Task: estimate the r2SCAN+rVV10 result for a neutral S atom on Si's site in clean Si(001)-2×1 terminated by a monolayer of P (2.36 nm² cell) (remark: this method missed its lab check; may include the trapping of the dopant's carrier; the dopant has lost some of that site's bonds).
Answer: segregation energy from the ninth atomic layer to the fourth atomic layer (between the dimer rows) (negative if favourable) -0.08 eV